First-principles data

Formula  Case  Method  Remark  Result
S-decorated O vacancy near the interface of amorphous SiO2 on amorphous InGaZnO4  within non-crystalline InGaZnO4, 3.3 Å from interface no. 1  HISS  one site in one model; one charge is only metastable; the passivant doesn't stay bonded at the defect; includes a wider rearrangement of the stack; an unsure charge correction; its depth differs with its charge; the same calculation in HSE06 missed its lab check  transition level above valence band of amorphous InGaZnO4 (+4/+3) 4.80 eV
an O vacancy with added N near the interface of amorphous Al2O3 on amorphous InGaZnO4  6.6 Å into the amorphous InGaZnO4 from interface 2  HISS  one site in one model; the defect moves or rebonds away from this site; includes a wider rearrangement of the stack; an unsure charge correction; the same calculation in HSE06 missed its lab check  transition level above valence band of amorphous InGaZnO4 (+5/-1) 2.51 eV
C on O's site near the interface of amorphous HfO2 on amorphous InGaZnO4  1.0 Å into the amorphous InGaZnO4 from interface 2  HISS  one site in one model; one charge is only metastable; the glass itself may hold the carrier; the same calculation in HSE06 missed its lab check  transition level above valence band of amorphous InGaZnO4 (+4/-2) 3.89 eV; transition level above valence band of amorphous InGaZnO4 (0/-1) 3.88 eV; transition level above valence band of amorphous InGaZnO4 (-1/-2) 3.75 eV